| compound | symmetry | experiment | method | result |
|---|---|---|---|---|
| RbPbGaF6 (rubidium lead gallium fluoride) | P312, trigonal | - | r2SCAN shifted to the HSE06 gap with spin–orbit coupling | refractive index at 589 nm (across c) 1.54; refractive index at 589 nm (along c) 1.50 |
| LiY4AgO8 | Cmmm | - | r2SCAN shifted to the HSE06 gap | refractive index at 589 nm (along a) 2.27; refractive index at 589 nm (along b) 1.94; refractive index at 589 nm (along c) 2.27 |
| ZnGaAlF6 (zinc gallium aluminum fluoride) | P312, trigonal | - | r2SCAN shifted to the HSE06 gap | refractive index at 589 nm (across c) 1.56; refractive index at 589 nm (along c) 1.55 |
| Rb2TaOF5 | I4mm | - | r2SCAN shifted to the HSE06 gap | refractive index at 589 nm (across c) 1.48; refractive index at 589 nm (along c) 1.57 |
| scheelite-type sodium perrhenate | - | - | r2SCAN shifted to the HSE06 gap | refractive index at 589 nm (across c) 1.99; refractive index at 589 nm (along c) 1.98 |
| K3Cu3As2 (potassium copper arsenide) | R-3m, rhombohedral | - | r2SCAN shifted to the HSE06 gap | refractive index at 589 nm (across c) 3.58; refractive index at 589 nm (along c) 2.81 |
| RbNaMnCl4 | P21/m | - | r2SCAN+U+rVV10 shifted to the HSE06 gap | refractive index at 589 nm (along b) 1.64; refractive index at 589 nm (at 22° from c) 1.65; refractive index at 589 nm (at 40° from a) 1.66 |
| SrEuTiO4 | I4mm | - | r2SCAN shifted to the HSE06 gap | refractive index at 589 nm (across c) 1.32; refractive index at 589 nm (along c) 1.87 |
| Cs3ErY2Te6 (cesium erbium yttrium telluride) | C2/m, monoclinic | - | r2SCAN+rVV10 shifted to the HSE06 gap | refractive index at 589 nm (perpendicular to the ab plane) 2.60; refractive index at 589 nm (along a) 2.78; refractive index at 589 nm (along b) 2.78 |
| RbAu4TlP2 (rubidium gold thallium phosphide) | I-4, tetragonal | - | r2SCAN shifted to the HSE06 gap with spin–orbit coupling | refractive index at 589 nm (across c) 4.03; refractive index at 589 nm (along c) 2.87 |
| CaLuCuSeS2 | Cmcm, orthorhombic | - | r2SCAN shifted to the HSE06 gap | refractive index at 589 nm (along a) 2.69; refractive index at 589 nm (along b) 2.62; refractive index at 589 nm (along c) 2.68 |
| VP4O12 | C2/c | - | r2SCAN+U shifted to the HSE06 gap | refractive index at 589 nm (nearly perpendicular to the bc plane) 1.68; refractive index at 589 nm (at 8° from c) 1.78; refractive index at 589 nm (along b) 1.84 |
| C14S4F8 | P2_1/c, monoclinic | - | r2SCAN+rVV10 shifted to the HSE06 gap | refractive index at 589 nm (along b) 1.71; refractive index at 589 nm (at 11° from c) 2.08; refractive index at 589 nm (at 20° from a) 2.14 |
| Gd5O4(TeO3)2Cl3 | C2/m | - | r2SCAN shifted to the HSE06 gap | refractive index at 589 nm (at 20° from c) 1.96; refractive index at 589 nm (along b) 2.01; refractive index at 589 nm (at 20° from a) 2.06 |
| Na2PbUTe4 (sodium lead uranium telluride) | P2/m, monoclinic | - | r2SCAN+rVV10 shifted to the HSE06 gap | refractive index at 589 nm (at 30° from a) 2.89; refractive index at 589 nm (at 11° from c) 3.47; refractive index at 589 nm (along b) 4.13 |
| Rb2GdTmS4 (rubidium gadolinium thulium sulfide) | P-3m1, trigonal | - | r2SCAN+rVV10 shifted to the HSE06 gap | refractive index at 589 nm (across c) 2.30; refractive index at 589 nm (along c) 2.19 |
| C10H8N12O2Zn2 | C2/c, monoclinic | - | r2SCAN+rVV10 shifted to the HSE06 gap | refractive index at 589 nm (along a) 1.59; refractive index at 589 nm (perpendicular to the ab plane) 1.99; refractive index at 589 nm (along b) 2.06 |
| BiCrPoO6 | P-31c | - | r2SCAN shifted to the HSE06 gap | refractive index at 589 nm (across c) 3.24; refractive index at 589 nm (along c) 2.86 |
| PbGa2Se2S2 | Cccm, orthorhombic | - | r2SCAN+rVV10 shifted to the HSE06 gap | refractive index at 589 nm (along a) 2.95; refractive index at 589 nm (along b) 2.99; refractive index at 589 nm (along c) 2.93 |
| Ac2HgF8 | C2/m | - | r2SCAN shifted to the HSE06 gap | refractive index at 589 nm (at 45° from a) 1.65; refractive index at 589 nm (along b) 1.66; refractive index at 589 nm (at 22° from c) 1.68 |
| SrLaAgSe3 (strontium lanthanum silver selenide) | P2_1/m, monoclinic | - | r2SCAN+rVV10 shifted to the HSE06 gap | refractive index at 589 nm (along c) 2.71; refractive index at 589 nm (along b) 2.83; refractive index at 589 nm (perpendicular to the bc plane) 2.85 |
| Cs3KCd2Cl8 (cesium potassium cadmium chloride) | P-3m1, trigonal | - | r2SCAN+rVV10 shifted to the HSE06 gap | refractive index at 589 nm (across c) 1.63; refractive index at 589 nm (along c) 1.68 |
| SrSe | P63/mmc | SrSe (Fm-3m): refractive index = 2.22 (at 589 nm) | r2SCAN+rVV10 shifted to the HSE06 gap | refractive index at 589 nm (across c) 2.25; refractive index at 589 nm (along c) 2.29 |
| Ba3PbUS6 (barium lead uranium sulfide) | R-3c, rhombohedral | - | r2SCAN+rVV10 shifted to the HSE06 gap | refractive index at 589 nm (across c) 2.36; refractive index at 589 nm (along c) 2.49 |